Simulation summary

1. Ba4SnBr10 [I4/m, tetragonal]: GAM volume per atom 39.3 Å3/atom
2. K2TeCl4I2 [I4/mmm, tetragonal]: LAK directionally averaged hole effective mass (harmonic mean) 0.903 m0
3. γ''-NbNi3 [I4/mmm], +1.5% biaxial strain in the (001) plane: DFT-PBEsol calculated VBM–CBM gap 0.00 eV
4. TiMnCoGa [F-43m, cubic]: AM05 (remark: doubtful: it includes the strain energy of another functional's geometry) E_form -0.39 eV/atom
5. Cs6BiSbSe6 [R3m, rhombohedral]: mBJ (remark: doubtful) directionally averaged hole effective mass (harmonic mean) 3.127 m0
6. ZrPdSi [P-62m]: DFT-PBEsol (remark: without LO-TO splitting) ω_max(Γ) 364 1/cm
7. Au2CuTiTe4 [I-42m]: PET-MAD-S 1.6 (machine-learned potential) lowest ω_opt(Γ) (< 0 if imaginary) 22.95 1/cm
8. Rb2FeO4 [Cmcm], no spin: DFT-PBEsol (remark: doubtful) ΔE relative to the FM-initialized calculation 529.6 meV per Fe atom
9. GeSn3S7Se [R3m, rhombohedral]: DFT-HSE06 (remark: doubtful: it includes the strain energy of another functional's geometry) E_form -0.33 eV/atom
10. Ca3MgMo4O16 [C2, monoclinic], under +4.5% shear between [001] and [010]: DFT-r2SCAN avg. NN distance r_NN 1.886 angstrom, distance from molybdenum to the closest atom in its first coordination shell 1.753 angstrom
11. chromium titanium aluminium carbide [P63/mmc, hexagonal], -1% strain applied along the [0001] axis: DFT-PBEsol density of electronic states g(E) within roughly 0.4 eV on either side of the Fermi level 0.671 states/eV per atom, DOS spin polarization near E_F 16.52 %, highest spin moment of any atom 0.674 μ_B, strain energy 0.907 meV/atom, σ_uniaxial (tensile > 0) -3.003 GPa
12. Nb3Ag2 [P63/mmc]: DFT-HSE06 lowest ω_opt(Γ) (< 0 if imaginary) -30.87 1/cm
13. Ba4Zr3Te10 [I4/mmm, tetragonal]: DFT-r2SCAN mass per unit volume 5.480 g/cm3, avg. NN distance r_NN 3.017 angstrom, cell parameter a 5.648 angstrom, unit-cell parameter c 39.88 angstrom, average first-shell bond length around the Te site 2.853 angstrom
14. Fe4CoIn2 [R-3m, rhombohedral], +1.5% strain applied along the [0001] axis: SCAN+rVV10 total magnetic moment per atom 1.63 μ_B/atom
15. Y2Nb3FeGe4 [C222, orthorhombic]: DFT-PBEsol total magnetic moment per atom 0.23 μ_B/atom
16. La2Pt8NiPd [P6/mmm, hexagonal]: SCAN+rVV10 density of electronic states g(E) within roughly 0.4 eV on either side of the Fermi level 0.678 states/eV per atom